Task: estimate the HSE06 hybrid DFT result for a (110)-oriented surface of tetragonal intermetallic Y4AuAl3 (P4/mmm) (thickness t = 10.1 Å).
Answer: DOS within ~0.2 eV of EF 0.461 states/eV per atom

Task: estimate the GGA-PBEsol result for the (010) surface of TaNi4Ga (C2/m) (15.5 Å film).
Answer: workfunction 4.7 eV